compound, space group, method, mass per unit volume [g/cm^3], decomposition energy ΔE_d (compound minus competing phases) [meV/atom], E_coh [eV per atom]
MoAl31Bi16P16, #5, r2SCAN+rVV10, 4.88, 135, 3.68